First-principles data

initially bare TiN(100), then modified (added Cl: 8.4 per nm²), recoil ejection of TiCl from the surface, kick along the outward normal to the group TiCl as a whole, which has 5 Ti-N bonds to the surface and whose Ti lies 2.21 Å below the highest atom, 0.71 nm² cell at 0 K, one trajectory after a recoil of 10.87 eV by r²SCAN molecular dynamics -> kinetic energy of the TiCl centre-of-mass motion normal to the surface after 89.16 fs 4.82 eV, kinetic energy of the TiCl centre-of-mass motion normal to the surface after 105.13 fs 3.93 eV, kinetic energy of the TiCl centre-of-mass motion normal to the surface after 121.13 fs 2.99 eV, kinetic energy of the TiCl centre-of-mass motion normal to the surface after 140.78 fs 2.09 eV, kinetic energy of the TiCl centre-of-mass motion normal to the surface after 166.04 fs 1.50 eV, kinetic energy of the TiCl centre-of-mass motion normal to the surface after 194.11 fs 1.30 eV